DFT results

Crystal, Theory, Remark, Minimum interband spacing to the next-higher band over near-edge electron states [eV], Interband spacing to the next-higher band at the electron band edge [eV]
zincblende cadmium selenide, "a calculation of effective masses (r2SCAN on HSE06's structure, without spin-orbit coupling)", or more, 5.00, 5.00